Simulation summary

HSE06 run on N vacancy near the interface of SiO2 on Si3N4, distance to interface 2 = 5.0 Å, in a-Si3N4, Si coordination number 3 (remark: one site in one model; this method missed its lab check) finished: ε(+1/-1) − E_VBM, a-Si3N4 = 1.48 eV, trap level (+1/-1) below E_C of a-Si3N4 = 2.96 eV, ε(+1/-1) − E_VBM, a-SiO2 = 3.82 eV, trap level (+1/-1) below E_C of a-SiO2 = 3.65 eV